First-principles data

An yttrium atom occupying a carbon lattice site in 4H-SiC (4H polytype, quasi-cubic (k) C site, charge +3, Y relaxed off the site, like an interstitial beside a vacancy) was studied in r²SCAN, where its interatomic distance between Y and the 3rd through 4th nearest of the silicon atoms neighboring it or its unrelaxed position equals 2.75 Å and its stretching constant k(Y–Si) for the 3rd–4th nearest Si among atoms neighboring Y or its starting site equals 6.5 eV/Å².

Within HSE, a substitutional yttrium atom in Si-I (charge -1, Y relaxed off the site) (remark: from a small supercell, whose images affect the defect strongly) is found to have an yttrium–silicon separation (3 closest Si atoms neighbouring Y or its initial position) of 2.78 Å and an interatomic distance between Y and the 4th nearest of the silicon atoms neighboring it or its starting position of 2.87 Å.